baddeleyite (zirconia), substitutional Si impurity at the Zr site neighboring a substitutional Al impurity at the Zr site, in its lowest form at each charge by HSE06 (remark: not checked against measurements) -> formation energy relative to the unstrained crystal at -1.5% hydrostatic volume strain, charge -1, Fermi energy at the valence band edge -90 meV, formation energy relative to the unstrained crystal at +1.5% hydrostatic volume strain, charge -1, Fermi energy at the valence band edge 104 meV, formation enthalpy change of the defect in charge state -1 with -2% equibiaxial strain in the (001) plane, Fermi energy at the valence-band edge -663 meV, formation enthalpy change of the defect in charge state -1 with +2% equibiaxial strain in the (001) plane, Fermi energy at the valence-band edge 416 meV, formation energy change ΔE_form at the VBM for defect charge -1 (uniaxial stress ∥ [100], -1% strain) -75 meV, formation energy change ΔE_form at the VBM for defect charge -1 (uniaxial stress ∥ [100], +1% strain) 83 meV
initially bare bixbyite Y2O3(111) surface after replacement of 1.5 O/nm² with Br (2 Br per O replaced), reaction O(surface) + 2 HBr(g) → 2 Br(surface) + H2O(g), 1.94 nm² cell by RPA@PBEsol//r²SCAN+rVV10 (remark: not checked against measurements) -> coverage-averaged reaction energy, 0 → this coverage -3.71 eV
non-crystalline Ga2O3, one triplet O2 molecule, at one cell's bottleneck, in a ring of 5 Ga and 5 O atoms, centred 1.66 Å from the nearest atom of the undisturbed glass, closest contact O to Ga 2.28 Å, at the transition state by r²SCAN+rVV10 (remark: a learned potential made the glass; bonds of the glass change; the search can miss sites where the gas takes an electron or reacts; a lower path may be missing) -> harmonic wavenumber ν̃ of the highest-frequency guest mode in a rigid glass matrix 1410 cm-1, 2nd highest harmonic vibrational wavenumber of the guest in the rigid glass 320 cm-1, harmonic wavenumber ν̃ of the 3rd highest guest mode in a rigid glass matrix 320 cm-1, 4th highest harmonic frequency of the guest (host atoms fixed) 240 cm-1, 5th highest harmonic frequency of the guest (host atoms fixed) 220 cm-1
gaseous InHI, name: hydridoiodoindium by G0W0@ωB97X-D3(BJ)//ωB97X-D3(BJ) (remark: not checked against measurements) -> ionisation energy of occupied level 7, counted from the highest, degenerate levels grouped 14.1 eV, ionisation energy of occupied level 8, counted from the highest, degenerate levels grouped 20.6 eV, ionisation energy of occupied level 9, counted from the highest, degenerate levels grouped 25.2 eV
amorphous In-Ga oxide (In:Ga = 2:1), O atom (bonded to 4 In; 3.54 Å from the defect) at interstitial H (charge +1; as a hydroxyl; nearest metals In at 2.4 Å, In at 2.4 Å, In at 2.7 Å, Ga at 2.7 Å and Ga at 2.9 Å) by LAK on r²SCAN geometries (remark: such values missed their lab check; a learned potential made the glass) -> ¹⁷O C_Q 2.16 MHz
Si dangling-bond defect of the Si_2O≡Si type near the interface of HfSiO4 on Si(001), 0.6 Å into the Si from interface 2, the lower (001) face of Si against HfSiO4, total charge 0, reaction: Si• + H2S → Si-SH + H by LC-ωPBE (remark: one path at one site in one model; the bonds that change differ from those named; the released atom ends up bonded, not free; not checked against measurements) -> apparent reaction barrier measured from the isolated neutral dangling bond and gaseous H2S 1.77 eV, formation energy of the final state from the neutral dangling bond and gas-phase H2S 0.55 eV
hafnium silicate (I4_1/amd), H interstitial neighboring a substitutional Al impurity at the Si site, charge +1, spin 1/2, about C1 symmetry, nucleus: O with 1 Si at 1.63 Å and 2 Hf at 2.11 to 2.31 Å, 2.83 Å from the atom with the most spin by r²SCAN on HSE06 geometries -> site spin magnetisation (Voronoi-cell integration) 0.032 electrons
InAl3As4 (P-43m), Si interstitial, an ordered alloy by r²SCAN with HSE06 band edges (remark: a lower state may be missing; the guest may have taken a host atom's site; an unsure finite-size correction) -> (2+/4+) thermodynamic transition level above the valence band edge 0.34 eV, (2+/4+) thermodynamic transition level below the conduction band edge 1.81 eV
aluminum nitride (P6_3mc), interstitial O at the threading screw (c-type) dislocation, Burgers vector [0001], line along [0001], lowest core structure found, one defect per 10.0 Å of line by HSE06 on r²SCAN geometries (remark: not checked against measurements) -> most stable charge state at the dislocation core with the Fermi level at mid-gap 0.00 e, thermodynamically stable defect charge state in bulk, midgap Fermi level 0.00 e, charge transition level ε(+2/0) at the dislocation core, relative to the bulk VBM 2.05 eV, charge transition level ε(0/-2) at the dislocation core, relative to the bulk VBM 3.53 eV, (+3/+2) transition level above the bulk valence band maximum for the defect in bulk material 0.32 eV, (+2/0) transition level above the bulk valence band maximum for the defect in bulk material 1.78 eV
W on Si's site near the interface of SiO2 on Si(001) (model 3), 1.4 Å into the amorphous SiO2 from interface 2, at a site bonded to 4 O by HSE06 (remark: one site in one model; this method missed its lab check) -> ΔQ between the relaxed geometries of charge states +1 and 0 6.1 amu^½ Å
Cl-doped amorphous Ga-Zn-O (one Cl_O, Ga:Zn = 1:2), mean over sites by DD-PBE0 (remark: a learned potential made the glass; not checked against measurements) -> O vacancy filling energy relative to ½Cl2 (q = 0 empty, q = +1 filled, EF at the CBM, negative if exothermic) -1.25 eV, O vacancy filling energy relative to ½Cl2 (q = +2 empty, q = +1 filled, EF at the CBM, negative if exothermic) -3.15 eV
added argon atom in amorphous Ru50Ta50, mean over cells, without zero-point energy by RPBE on rescaled r²SCAN geometries (remark: not checked against measurements; a site's energy may be too low, if the glass itself settled; a most stable site has a host atom moved to another place, and a lower one may have been missed; a learned potential made the glass) -> insertion energy at the most favourable site per atom, with respect to Ar gas 6.48 eV
silicon nitride wet-etch step in which water, aided by NH3, cleaves the Si-N bond of the model cluster Si(NH2)F2-NHSiH3 in aqueous solution, 3 further explicit waters, etchant at 1 mol/L, associative path by ωB97M-V/SMD//B3LYP-D4 (remark: this method missed its lab check; ωB97M-V's Si-N barriers are far below those from measured etch rates) -> Gibbs energy of activation at 25 °C taken as the largest increase from the reactants or any preceding minimum 41.3 kJ mol⁻¹, log10 of the Eyring rate constant per bond (s⁻¹) at 25 °C and 1 M etchant 5.6, log_10 of the second-order transition-state theory rate constant per bond in M⁻¹ s⁻¹ (25 °C, dilute limit) 5.6
a-SiO2 (4.1 OH/nm²), band of the bend of OH bonded to Si (mixed with the Si-O stretch of OH bonded to Si; the lower in wavenumber of 2 such; one mode per cell) at the reacting site before the step O-H* + O-SiH3* → (O)2SiH2* + H2 (earlier: SiH3(NiPr2) binds at O-H and loses NiPr2 as HNiPr2), 1.5 nm² cell by PBEsol (remark: such values missed their lab check in r2SCAN+rVV10; one small patch, and a learned potential made the glass) -> ω_harm 980 cm-1
reaction Ti(N(CH3)2)3(Cp)* → Ti(cyclo[CCHCHCHCH])(N(CH3)2)3* + H* on Si-terminated C54-TiSi2(111) precovered with 17.6 Ti per nm², 1.82 nm² cell by harmonic transition-state theory on optB88-vdW//rev-vdW-DF2 (remark: the same calculation in rev-vdW-DF2 missed its lab check on clean surfaces' barriers; the program warned about an electronic state; an adsorbed state may be short-lived; may be too fast, as any rise to the separated fragments isn't counted) -> log10(kf/s⁻¹) at 200 °C 12.8, log10(kf/s⁻¹) at 300 °C 12.9, log10(kf/s⁻¹) at 400 °C 13.1
amorphous Ga-Zn-O with Ga:Zn = 2:1, Zn atom (neighbours O at 2.03, 2.03, 2.05, 2.06 and 2.11 Å; nearest metal Ga at 2.77 Å; 2.63 Å from the defect) at interstitial H (charge +1; as a hydroxyl; nearest metals Ga at 2.4 Å, Zn at 2.5 Å, Zn at 2.6 Å, Ga at 2.7 Å and Ga at 3.0 Å) by r²SCAN (remark: such values missed their lab check; a learned potential made the glass; includes a lasting rearrangement of the glass) -> ⁶⁷Zn NQCC (C_Q) 21.4 MHz, quadrupolar asymmetry parameter ηQ 0.32
an O vacancy near the interface of amorphous SiO2 on β-Ga2O3(-201), 1.7 Å into the β-Ga2O3 from interface 1, at a site bonded to 3 Ga by HSE06 (remark: one site in one model) -> net spin magnetic moment in charge state +2 0.00 μB, minimum gallium–gallium separation across the vacancy in the +2 charge state 3.39 Å
free-standing rock-salt (Fm-3m) GaN(110) slab with 10 cation layers, 2×2 cell, with 3 H2O taken up on each face per 50 Å² cell by PBEsol on r²SCAN+rVV10 geometries (remark: not checked against measurements; the film's outer layers changed phase; sensitive to the arrangement of H) -> absolute difference in E_vac between the top and bottom surfaces 0.01 eV
zinc-blende GaAs (F-43m), Cr on Ga's site, charge -1, spin 2, about Cs symmetry, nucleus: Ga with 4 As at 2.43 to 2.47 Å, 3.99 Å from the atom with the most spin, mean of 2 alike by PBEsol on HSE06 geometries -> site spin magnetisation (Voronoi-cell integration) 0.021 electrons
alpha-alumina (R-3c), substitutional Mn impurity at the Al site, charge +1, spin 3/2, about C3 symmetry, nucleus: Al with 6 O at 1.83 to 2.02 Å, 2.66 Å from the atom with the most spin by HSE06 (remark: the isotropic part lacks core polarization) -> ²⁷Al isotropic hyperfine coupling constant 1.92 MHz, ²⁷Al dipolar hyperfine coupling b (A∥ = a_iso + 2b) 1.07 MHz
palladium at the asymmetric Σ9 (111)/(-1-15)[1-10] tilt boundary in face-centered cubic copper, one solute atom per 1.00 nm² by r²SCAN (remark: this method missed its lab check) -> min E_seg vs. substitutional solute in bulk Cu (E_seg < 0: segregation favored) -0.26 eV
bilayer of GaSe-type GaInTe2 (Te-Ga-In-Te from the bottom) in AbbA CaaC stacking, sites lettered from the bottom, anions in capitals by HSE06-D3(BJ) on r²SCAN+rVV10 geometries (remark: not checked against measurements; sensitive to the layer spacing, which this method didn't relax) -> relative energy with respect to AbbA BccB stacking 9.01 meV per unit cell
the reactant complex of the gas-phase insertion NiCl2 + SiCl2 → Ni(SiCl3)Cl, triplet by ωB97X-D3(BJ) -> d(Ni–Cl) for the bond broken by the reaction 2.37 Å, Mayer bond order of the Ni–Cl bond broken in the reaction 0.47, distance between the Ni and Si atoms that become bonded in the reaction 2.84 Å, MBO of the Ni–Si bond that forms in the reaction 0.08, distance between the Si and Cl atoms that become bonded in the reaction 2.25 Å, MBO of the Si–Cl bond that forms in the reaction 0.80
sinoite (disilicon dinitride oxide), substitutional B impurity at the O site by DD-RSH-CAM (remark: the carriers may be the host's own; a charge may not be stable) -> maximum stable charge state, q_max 5 e
6-layer stack of WS2 in AbA BcB CaC AbA CaC BcB stacking, sites lettered from the bottom, anions in capitals by r²SCAN+rVV10 (remark: not checked against measurements) -> change in average atomic-site electrostatic potential from layer 1 to layer 2 (numbered from the bottom up) -46.5 mV, number of electrons transferred per unit area from layer 1 to layer 2 above it 1.64 ×10¹² cm⁻², change in average atomic-site electrostatic potential from layer 2 to layer 3 (numbered from the bottom up) -54.8 mV, number of electrons transferred per unit area from layer 2 to layer 3 above it 1.69 ×10¹² cm⁻², change in average atomic-site electrostatic potential from layer 3 to layer 4 (numbered from the bottom up) -54.9 mV, number of electrons transferred per unit area from layer 3 to layer 4 above it 1.72 ×10¹² cm⁻²
Bi_3 on hydroxylated m-HfO2(-111) (2.3 terminal and 2.3 bridging OH groups per nm²), lowest form found, unreacted with the surface by r²SCAN+rVV10 (remark: this method missed its lab check) -> energy gain per atom on clustering of isolated adatoms (positive if clustering is favorable) 1.21 eV, single-atom removal energy, referenced to an isolated adatom on the surface 1.60 eV, per-atom atomization energy of the supported cluster, to free atoms and the bare surface 1.88 eV
amorphous In-Ga-O with In:Ga = 1:2, O atom (bonded to 1 In and 2 Ga; 3.00 Å from the defect) at interstitial H (charge -1; as H on metal; nearest metals Ga at 1.6 Å, Ga at 2.2 Å, Ga at 2.6 Å, In at 2.8 Å and Ga at 3.1 Å) by LAK on r²SCAN geometries (remark: such values missed their lab check; a learned potential made the glass; usually not the lowest form at this charge) -> ¹⁷O C_Q 5.10 MHz
bare Al(111), ordered monolayer of the thiol C6HF5S (R-SH → RS* + ½ H2, R = pentafluorophenyl) by r²SCAN+rVV10 on rev-vdW-DF2 geometries (remark: not checked against measurements; a thicker slab binds a little more weakly; a small difference, which magnifies errors) -> reaction energy per additional molecule as coverage goes from 2.90 to 3.63 nm⁻² (negative if favourable) -1.6 eV, reaction energy per additional molecule as coverage goes from 3.63 to 4.15 nm⁻² (negative if favourable) -0.6 eV
magnesium oxide (Fm-3m), substitutional Sc impurity at the Mg site neighboring a substitutional Ga impurity at the Mg site, charge +1, spin 1/2, about C2v symmetry, nucleus: Mg with 6 O at 2.08 to 2.11 Å, 4.13 Å from the atom with the most spin, mean of 2 alike by PBEsol on HSE06 geometries (remark: this charge is never the stable one) -> magnesium-25 quadrupole coupling constant eQV_zz/h 0.81 MHz, site spin magnetisation (Voronoi-cell integration) 0.008 electrons
amorphous In-Ga-Zn oxide (In:Ga:Zn = 5:1:6), O atom (bonded to 2 In and 2 Zn at 1.93 to 2.27 Å), defect-free, quenched sample 7 by r²SCAN (remark: such values missed their lab check; a learned potential made the glass) -> ¹⁷O C_Q 2.15 MHz, quadrupolar asymmetry parameter ηQ 0.51
hexagonal La2O3 (P-3m1), N on O's site next to N on O's site, charge +3, at a 4-fold site of O, C2h symmetry, atom: one of the defect's two N, with 1 N and 4 La as neighbours by r²SCAN -> Einstein frequency along the stiffest axis (all other atoms fixed) 1336 cm-1, middle principal Einstein frequency of the atom with the rest of the lattice held fixed 391 cm-1, Einstein-oscillator wavenumber ν̃_E for one atom vibrating along its axis of smallest force constant in an otherwise rigid lattice 205 cm-1
gas-phase reaction MoOF4 + H2O2 → MoO(OOH)F3 + HF by ωB97M-V//ωB97X-D3(BJ) -> κ_Eck at 100 °C for the highest-lying TS 1.3, κ_Eck at 200 °C for the highest-lying TS 1.2, κ_Eck at 300 °C for the highest-lying TS 1.1, κ_Eck at 400 °C for the highest-lying TS 1.1